Calculated properties

* Pt5S3Se5Te2 in P3m1, biaxially strained by -3% in the (0001) plane, cell otherwise fixed: r2SCAN+D3(BJ) (remark: doubtful: two programs disagree under rVV10) strain energy 28.44 meV per atom
* Mg2V2O7 (magnesium pyrovanadate) in P-1: DFT (PBEsol) min. optical phonon freq. at Γ (imag. as negative) 66.68 1/cm, orientationally averaged electronic relative permittivity ε_r,∞ 4.048, long-wavelength refractive index n_∞ averaged over polarisation directions 2.012
* ScTi4Cu in P4/mmm: rVV10 near-Fermi-level density of states (DOS, window half-width ≈ 0.2 eV) 1.085 states/eV per atom
* CsCl-type CoFe, -1% equibiaxial strain in (111): HSE06 hybrid DFT min. optical phonon freq. at Γ (imag. as negative) 273.8 1/cm